a symmetry test for piezoelectricity run on K2TlGdI6 (P21/c) finished: maximum energy harvesting figure of merit e31,f²/ε = 0.0 GPa, hydrostatic piezoelectric coefficient dh = 0.0 pC/N, maximum shear-mode piezoelectric charge coefficient = 0.0 pC/N, maximum thickness-shear mode (TSM) coupling k² = 0.0 %
a symmetry test for piezoelectricity run on FeCuCa2O3Se (P4/nmm, no. 129) finished: maximum energy harvesting figure of merit e31,f²/ε = 0.0 GPa, hydrostatic piezoelectric coefficient dh = 0.0 pC/N, maximum shear-mode piezoelectric charge coefficient = 0.0 pC/N, maximum thickness-shear mode (TSM) coupling k² = 0.0 %